Calculations on a C atom (in C2H5S; bonded to 3 H and C) of the adsorbed product of the step OH* + EtSH → SEt* + H2O on amorphous SiO<sub>2</sub> surface with OH at an areal density of 4.1 nm⁻² (adsorption density 0.69 nm⁻²) with r2SCAN on r2SCAN+rVV10 geometries (remark: one small patch, and a learned potential made the glass; the surface is metastable, as it has a lower form; the product may have lower forms) yield a Bader charge of C (ground state) of 0.04 e, a Bader charge of C (with the core hole, counting its charge) of -1.10 e and an adsorbate's gain of Bader electrons with the core hole (which overstates the charge transfer) of 0.09. Calculations on a C atom (bonded to 3 H and Si; one of 3 alike) of intact adsorbed SiMe3(NMe2) on Rh(111) (clean surface) (adsorption density 1.01 nm⁻²) with r2SCAN on r2SCAN+rVV10 geometries yield a Bader charge of C (ground state) of -0.79 e, a Bader charge of C (with the core hole, counting its charge) of -1.45 e, an adsorbate's gain of Bader electrons with the core hole (which overstates the charge transfer) of 0.39 and a range of the initial-state C 1s shifts over the like atoms (highest less lowest) of 0.07 eV. Calculations on a C atom (bonded to 3 H, and to Ni of the surface) of intact adsorbed InMe3 on bare NiSi (010) substrate (Pnma axes, b < a, c) (adsorption density 0.89 nm⁻²) with r2SCAN on r2SCAN+rVV10 geometries (remark: the thin slab distorts; the surface is metastable, as it has a lower form; partly dissociated, with a bond stretched by over 18%; at best metastable, as a reacted form is lower) yield a Bader charge of C (ground state) of -0.35 e, a Bader charge of C (with the core hole, counting its charge) of -1.16 e and an adsorbate's gain of Bader electrons with the core hole (which overstates the charge transfer) of 0.61. Calculations on a C atom (bonded to H and 2 C; one of 2 alike) of intact adsorbed MgCp2 on Ru(0001) (clean surface) (adsorption density 0.99 nm⁻²) with r2SCAN on r2SCAN+rVV10 geometries (remark: partly dissociated, with a bond stretched by over 18%) yield a Bader charge of C (ground state) of -0.12 e, a Bader charge of C (with the core hole, counting its charge) of -1.26 e and an adsorbate's gain of Bader electrons with the core hole (which overstates the charge transfer) of 0.78. With r2SCAN on r2SCAN+rVV10 geometries, we obtain for a C atom (bonded to 2 H and 2 C) of intact adsorbed Si(nPr)Cl3 on hydroxylated m-HfO<sub>2</sub>(-111) with terminal and bridging OH coverages of 2.3 and 2.3 nm⁻² (adsorption density 0.76 nm⁻²) (remark: at best metastable, as a reacted form is lower) a Bader charge of C (ground state) of 0.07 e, a Bader charge of C (with the core hole, counting its charge) of -1.04 e and an adsorbate's gain of Bader electrons with the core hole (which overstates the charge transfer) of 0.09. With r2SCAN on r2SCAN+rVV10 geometries, we obtain for a C atom (bonded to 2 H and 2 C; C-C 1.52 Å) of intact adsorbed BuSH on Mo(110) with one threefold-site O atom per two top-layer Mo atoms (2×1 periodicity) (adsorption density 0.89 nm⁻²) (remark: at best metastable, as a reacted form is lower) a Bader charge of C (ground state) of 0.04 e. Calculations on a C atom (in C8H10O2Ru; bonded to 3 H and C; 3.3 Å above the adsorbate-free surface's top heavy atom) of the adsorbed product of the step Ru(dmbd)(CO)3 → Ru(dmbd)(CO)2* + CO* (dmbd = 2,3-dimethylbutadiene) on clean TiN(100) slab (adsorption density 0.86 nm⁻²) with r2SCAN on r2SCAN+rVV10 geometries (remark: the product may have lower forms) yield a Bader charge of C (ground state) of 0.03 e, a Bader charge of C (with the core hole, counting its charge) of -1.13 e and an adsorbate's gain of Bader electrons with the core hole (which overstates the charge transfer) of 0.59. Calculations on a C atom (in C2H5O; bonded to 2 H, O and C) of reacted Si(OEt)4 (split into C6H15O3Si (on Si) and C2H5O (on Si)) on Si(100)-p(2×2) (clean, buckled dimers) (adsorption density 0.85 nm⁻²) with r2SCAN on r2SCAN+rVV10 geometries (remark: other products may be lower) yield a Bader charge of C (ground state) of 0.55 e, a Bader charge of C (with the core hole, counting its charge) of -0.56 e and an adsorbate's gain of Bader electrons with the core hole (which overstates the charge transfer) of 0.19.